Computed values

Calculations on the Ag3PSe4(100) surface (Pmn2_1) (11.8-Å-thick slab) with hybrid DFT (HSE06) yield an E_vac − E_VBM of 5.95 eV.

Calculations on the Sb_Sn defect (site 3 of 3) in ordered Sn0.25Si0.75 (Pm) (1 of 6 replaced) with hybrid DFT (HSE06) yield a ΔE_sub of 0.32 eV.

Calculations on the O_N defect (site 2 of 2) in Ga7N2P2As3 (P1) (1 of 4 replaced) with AM05 (remark: doubtful: it includes the strain energy of another functional's geometry) yield a ΔE_sub of -1.60 eV.

With hybrid DFT (HSE06), we obtain for the S_B defect in AlB2-type ZrB2 (1 of 16 replaced) (remark: doubtful: it includes the strain energy of another functional's geometry) a ΔE_sub of 4.52 eV.

With hybrid DFT (HSE06), we obtain for the O_i^{0} defect in hexagonal LaPO4 (simulation box of 36 atoms) a maximum host-atom displacement of 0.442 Å.

With hybrid DFT (HSE06), we obtain for CdNbVO6 (Amm2) a ⟨dNN⟩ for Nb of 1.774 Å.

With PBEsol+SOC, we obtain for MnCo3Ga4 (P4/mmm) a near-Fermi-level density of states (DOS, window half-width ≈ 0.2 eV) of 0.441 states/eV per atom, a maximum site-projected spin moment of 2.369 μB and a max. abs. orbital moment on a single atom of 0.012 μB.

Calculations on the (001) surface of NaO4I (C2/c) (8.8 Å film) with revTPSS (remark: doubtful: it includes the strain energy of another functional's geometry) yield a γ_surf of 0.13 J/m^2.